First-principles data

crystal & space group & case & theory & remark & result \\
\hline
baddeleyite-type hafnium(IV) oxide & - & Al(Hf)-Ti(Hf), charge 0, spin 1/2, about C1 symmetry, nucleus: O with 3 Hf at 2.02 to 2.16 Å, 2.97 Å from the atom with the most spin & DD-PBE0 on HSE06 geometries & a lower, rearranged state exists & Fermi contact hyperfine coupling a_iso of ¹⁷O -2.92 MHz; electron–nuclear dipolar coupling constant T for ¹⁷O (A∥ = A_iso + 2T) -3.76 MHz; ¹⁷O quadrupolar coupling constant C_Q -0.86 MHz; integrated spin magnetization in the atom's Voronoi volume 0.020 electrons \\
rutile germanium(IV) oxide & - & Zn(Ge), charge 0, spin 1, about Cs symmetry, nucleus: O with 2 Ge at 1.82 to 1.87 Å and 1 Zn at 1.94 Å, 2.52 Å from the atom with the most spin & r²SCAN on HSE06 geometries & in a test radical the isotropic part was over 25% off the all-electron value & Fermi contact hyperfine coupling a_iso of ¹⁷O -19.3 MHz; electron–nuclear dipolar coupling constant T for ¹⁷O (A∥ = A_iso + 2T) -10.4 MHz \\
HfZrO4 & Pc & Ga on Hf's site next to Ti on Hf's site, polar orthorhombic phase, Hf and Zr in alternate (001) planes, charge 0, spin 1/2, about C1 symmetry, nucleus: O with 2 Hf at 2.06 to 2.13 Å and 1 Zr at 2.17 Å, 4.77 Å from the atom with the most spin & r²SCAN on HSE06 geometries & a lower, rearranged state exists; in a test radical the isotropic part was over 25% off the all-electron value & Fermi contact hyperfine coupling a_iso of ¹⁷O -8.05 MHz; electron–nuclear dipolar coupling constant T for ¹⁷O (A∥ = A_iso + 2T) -6.80 MHz \\
α-aluminum(III) oxide & - & Ir(Al), charge -1, spin 1/2, about C1 symmetry, nucleus: O with 3 Al at 1.83 to 2.00 Å and 1 Ir at 2.08 Å, 2.08 Å from the atom with the most spin & r²SCAN on HSE06 geometries & in a test radical the isotropic part was over 25% off the all-electron value & Fermi contact hyperfine coupling a_iso of ¹⁷O -7.90 MHz; electron–nuclear dipolar coupling constant T for ¹⁷O (A∥ = A_iso + 2T) -1.75 MHz \\
monoclinic ZrO2 & P21/c & Si on Zr's site next to interstitial O, charge -1, spin 1/2, about C1 symmetry, nucleus: O with 1 Si at 1.63 Å and 1 Zr at 2.26 Å, part of the defect and with the most spin & r²SCAN on HSE06 geometries & this charge is never the stable one; in a test radical the isotropic part was over 25% off the all-electron value & Fermi contact hyperfine coupling a_iso of ¹⁷O -111 MHz; electron–nuclear dipolar coupling constant T for ¹⁷O (A∥ = A_iso + 2T) -77.6 MHz \\
B1 magnesium monoxide & - & N(O)-N(O), charge -1, spin 1/2, about D2h symmetry, nucleus: O with 6 Mg at 2.07 to 2.11 Å, 3.02 Å from the atom with the most spin, mean of 4 alike & r²SCAN on HSE06 geometries & in a test radical the isotropic part was over 25% off the all-electron value & Fermi contact hyperfine coupling a_iso of ¹⁷O 1.27 MHz; electron–nuclear dipolar coupling constant T for ¹⁷O (A∥ = A_iso + 2T) -0.07 MHz \\
beta-gallium sesquioxide & - & F(O)-Li(Ga), charge +2, spin 3/2, on the Ga site with 4 O at a mean 1.84 Å and the O site with 4 Ga at a mean 2.01 Å, about Cs symmetry, nucleus: O with 3 Ga at 1.86 to 1.97 Å, 4.91 Å from the atom with the most spin, mean of 2 alike & r²SCAN on HSE06 geometries & the ground state is unsure; in a test radical the isotropic part was over 25% off the all-electron value & Fermi contact hyperfine coupling a_iso of ¹⁷O -14.6 MHz; electron–nuclear dipolar coupling constant T for ¹⁷O (A∥ = A_iso + 2T) -9.49 MHz \\
α-quartz silicon(IV) oxide & - & Ge(Si)-Hf(Si), charge -1, spin 1/2, about C1 symmetry, nucleus: O with 1 Ge at 1.79 Å and 1 Hf at 1.92 Å, 1.79 Å from the atom with the most spin & DD-PBE0 on HSE06 geometries & a lower, rearranged state exists & Fermi contact hyperfine coupling a_iso of ¹⁷O -11.0 MHz; electron–nuclear dipolar coupling constant T for ¹⁷O (A∥ = A_iso + 2T) -4.38 MHz; ¹⁷O quadrupolar coupling constant C_Q -3.84 MHz; integrated spin magnetization in the atom's Voronoi volume 0.023 electrons \\
zircon-type hafnium(IV) silicate & - & Si(Hf)-V(O), charge -1, spin 1/2, about C1 symmetry, nucleus: O with 1 Si at 1.60 Å and 1 Hf at 2.06 Å, 2.42 Å from the atom with the most spin & r²SCAN on HSE06 geometries & in a test radical the isotropic part was over 25% off the all-electron value & Fermi contact hyperfine coupling a_iso of ¹⁷O -34.7 MHz; electron–nuclear dipolar coupling constant T for ¹⁷O (A∥ = A_iso + 2T) -4.87 MHz \\